DFT results

MgNiSe2 (space group P-3m1); r2SCAN meta-GGA; volume: 19 Å³ per atom